Computed values

o-HfO2 (space group Pca21), (Al_Hf + V_O) complex, charge +2, spin 1/2, on the O site with 4 Hf at a mean 2.18 Å, about C1 symmetry, nucleus: Hf with 7 O at 2.04 to 2.50 Å, 2.5 Å from the atom with the most spin by hybrid DFT (HSE06) (remark: the electron may be partly the host's own; the isotropic part lacks core polarization) -> ¹⁷⁷Hf principal hyperfine coupling constant (smallest in magnitude) -7.66 MHz, principal component of A(¹⁷⁷Hf) with the second-largest magnitude -8.51 MHz, hafnium-177 hyperfine interaction tensor eigenvalue farthest from zero -8.79 MHz